Calculated properties

According to B3LYP-D4/C-PCM with 12 explicit outer waters, aqueous [Ag(C2H3N3)2]⁺ (linear, singlet, ligand bound by 2 ring N, protonated at ring N ×2; ligand, in any protonation state: 1,2,4-triazole) has an Ag–N(ligand ring) bond length (mean) of 2.104 Å, a total number of HBs donated to the outer solvating waters of 2 and a n<sub>HB</sub> accepted from outer-shell waters of 2.

At the B3LYP-D4/C-PCM with 12 explicit outer waters level, aqueous [Ag(C3H3N2)2]⁻ (linear, singlet, ligand bound by 2 ring N; ligand, in any protonation state: imidazole) shows an Ag–N(ligand ring) bond length (mean) of 2.080 Å, a total number of HBs donated to the outer solvating waters of 0.00 and a n<sub>HB</sub> accepted from outer-shell waters of 4.